Computed values

At the optB88-vdW//rev-vdW-DF2 level, the dissociation of Ta(NH$_3$)Cl$_3$* into Ta(NH$_2$)Cl$_3$* and H* on N-terminated ε-TaN(10$\bar{1}$1) (remark: this method puts whole depositions too far uphill) shows a reaction energy (each species adsorbed separately) of -1.28 eV.
At the r2SCAN ΔSCF on r2SCAN+rVV10 geometries level, a surface O atom (bonded to 3 Mo, and to Ti of the adsorbate; 0.2 Å above the adsorbate-free surface's top heavy atom; one of 2 alike) beside the adsorbed product of the step TiCl4 → TiCl3* + Cl* on Mo(110), with half a layer of O in threefold hollows (2×1) (coverage 0.89 per nm²) (remark: its lab check passed, but had no case like this; the product may have lower forms) shows a core-level O 1s binding energy (from the Fermi level, calibrated to one measured line) of 530.91 eV.
According to LAK on r2SCAN geometries, an O atom (bonded to 1 In and 2 Zn; 2.87 Å from the defect) at an O vacancy (charge 0; the missing O was bonded to 1 Ga and 2 Zn; nearest metals Ga at 1.5 Å, Zn at 1.7 Å, Zn at 2.8 Å, In at 3.1 Å and Ga at 3.6 Å) in amorphous InGaZnO$_4$ with a low mass density of 4.75 g cm⁻³ (remark: such values missed their lab check; a learned potential made the glass) has a quadrupole coupling C_Q of ¹⁷O of 5.16 MHz.
According to rev-vdW-DF2//r2SCAN+rVV10, the reaction PH2* → PH* + H* (decomposition of an adsorbed fragment; the group's H moves to a surface As atom that is three or more bonds from its site, and its P atom bonds to a surface Ga atom that is two bonds from its site) at two bonded surface atoms (Ga-PH2 and As-H) on otherwise bare GaAs(110) (lateral cell area of 1.35 nm²) (remark: not checked against measurements) has a reaction energy of 1.26 eV and a reaction energy (to the product, at the best site found) of 0.46 eV.
At the r2SCAN meta-GGA level, migration of the Au interstitial in TiSi$_2$ (titanium disilicide) (Fddd) (a is the shortest and c the longest lattice vector) (remark: not checked against measurements) shows a migration barrier (along [110]) of 0.99 eV, a migration barrier (in all three dimensions) of 1.06 eV and a solution energy at the highest saddle (against bulk Au) of 4.20 eV.
According to RPBE + defect scattering theory, Bi on W's site in W (Im-3m) (remark: spin-orbit coupling would change it) has a residual resistivity in the dilute limit of 9.92 μΩ cm per at.%.
According to optB86b-vdW, AbC AcB-stacked antiparallel bilayer PtSe$_2$ (compressive normal stress of 1 GPa across the layers, letters run bottom to top, capital letters denote anions) (remark: not checked against measurements; sensitive to the choice of valence shells) has an interlayer spacing between the facing atomic planes of 2.688 Å.
At the r2SCAN meta-GGA level, a single K interstitial in silicon-rich amorphous SiN:H with 13% H content (charge q = +1, average of all cells) (remark: the glass is a bond-switching model) shows a net spin moment (at the start of migration) of 0 μB, a distance from K to its nearest atom (at the start of migration) of 2.44 Å and a strain energy of the glass (at the start of migration) of 0.28 eV.